Calculated properties

formula; symmetry; system; functional; ΔE_f [eV]
MoZnN2; P63mc, hexagonal; V_N^{×} center, N-rich; DFT (r2SCAN); 2.71
ordered CdSnSb0.5As1.5; C2, monoclinic; V_Cd^{×} center, Cd-rich; r²SCAN+rVV10; 2.07
WTiMgBa3O9; P63mc, hexagonal; V_O^{×} center, O-rich; DFT (r2SCAN); 5.56
V2Cr2Tl3KCl10F2; P1, triclinic; Vac_V^{×} center, V-rich; DFT (r2SCAN); 1.65
Al5Co6Y7; Pmc21, orthorhombic; V_Y^{×} center, Y-rich; DFT (r2SCAN); 0.11
HfAgCsTeSe2; Cmcm, orthorhombic; V_Ag^{×} center, Ag-rich; r²SCAN+rVV10; -0.31
WCa3O6; R3, rhombohedral; V_O^{×} center, O-rich; DFT (r2SCAN); 6.17
SnNiO3; R-3, rhombohedral; V_O^{×} center, O-rich; r²SCAN+U; 4.39